Computed values

At the r2SCAN level, PtAu$_{4}$Ag$_{4}$ (001) (I4/mmm) (8.2 Å film) shows a surface energy of 1.11 J/m².
According to HSE06, Fe$_{4}$PdNi$_{7}$ (001) (P-1) (18.4 Å film) (remark: doubtful: it includes the strain energy of another functional's geometry) has a surface energy of 1.95 J/m².